formula, space group, experiment, method, remark, ΔEf [eV atom⁻¹]
trigonal MgHg5Se4Te2, "P31m, trigonal", -, AM05, -, -0.41
tetragonal Hf2CO, "P4/nmm, tetragonal", -, LAK, doubtful: it relaxed to a cell whose proportions differ from the given one's by over 8%, -1.76
rhombohedral BaCaAuGa, "R3m, rhombohedral", -, PET-OMAD-S (machine-learned potential), -, -0.52
L12 TiNi3, "Pm-3m, cubic", "TiNi3 (P63/mmc): formation enthalpy = -140.3 kJ/mol, or -0.3635 eV/atom", MS1, doubtful: it includes the strain energy of another functional's geometry, -0.47